Computed values

At the DFT (PBEsol) level, YScAl2N4 (Cmmm, orthorhombic) shows a hole effective mass (harmonic mean over directions) of 0.269 m0.

According to r2SCAN+D3(BJ), a sheet of WSSe (P-3m1) (3 layers) has a hole effective mass (harmonic mean over directions) of 0.726 m0.

At the DFT-LDA level, GaTeCl (Pnnm, orthorhombic) shows a hole effective mass (harmonic mean over directions) of 0.357 m0.

According to GFN1-xTB (tight binding), MoW3Se12 (P4) has a hole effective mass (harmonic mean over directions) of 0.810 m0 and a maximum zone-centre vibrational frequency of the computational cell of 392.3 cm^-1.